LaCa [P4/mmm], superlattice period 1 + 1 / GGA-PBEsol / resistivity times mean free path, ρλ (along c): 16.45 10⁻¹⁶ Ω m²